Simulation summary

| Compound | Case | Theory | Remark | Result |
|---|---|---|---|---|
| (-111)-oriented monoclinic HfO2 after surface hydroxylation (2.3 × 10¹⁴ terminal and 2.3 × 10¹⁴ bridging OH groups/cm²) | surface Hf atom (bonded to 6 O, and to C of the adsorbate; 1.6 Å below the adsorbate-free surface's top heavy atom) beside intact adsorbed AlEt3, coverage 0.76 per nm² | PBEsol ΔSCF on r2SCAN+rVV10 geometries | its lab check passed, but had no case like this; a bond of the surface opens; less sure for a transition metal in a compound | core-level Hf 4f7/2 binding-energy shift (relative to the substrate's own line) 0.00 eV |
| dried a-SiO2 with strained, exposed Si atoms and 1.4 free OH groups per nm² | Hf atom (in Cl3Hf; bonded to 3 Cl, and to O of the surface) of reacted HfCl4 (split into Cl3Hf (on O) and Cl (on Si)), coverage 0.69 per nm² | PBEsol ΔSCF on r2SCAN+rVV10 geometries | not checked against measurements; one small patch, and a learned potential made the glass; the surface is metastable, as it has a lower form; other products may be lower; less sure for a transition metal in a compound | core-level Hf 4f7/2 binding-energy shift (relative to Hf bonded to 4 Cl in gaseous HfCl4) -0.90 eV |
| Ru(0001) slab with an ordered (2×2) overlayer of O adatoms in threefold hcp positions (¼ monolayer) | Hf atom (in Cl3Hf; bonded to 3 Cl, and to O and Ru of the surface) of the adsorbed product of the step HfCl4 → HfCl3* + Cl*, coverage 0.99 per nm² | RPBE ΔSCF on r2SCAN+rVV10 geometries | not checked against measurements; the product may have lower forms; less sure for a transition metal in a compound | core-level Hf 4f7/2 binding-energy shift (relative to Hf bonded to 4 Cl in gaseous HfCl4, after adding the adsorbate-free surface's work function) -3.41 eV |
| bare GaN(10-10) | Hf atom (in Cl3Hf; bonded to 3 Cl, and to 2 N and Ga of the surface) of the adsorbed product of the step HfCl4 → HfCl3* + Cl*, coverage 1.01 per nm² | HSE06 ΔSCF on r2SCAN+rVV10 geometries | not checked against measurements; the product may have lower forms; less sure, as electrons probably drifted into a level that the hole pulls down; less sure for a transition metal in a compound | core-level Hf 4f7/2 binding-energy shift (relative to Hf bonded to 4 Cl in gaseous HfCl4) -2.21 eV |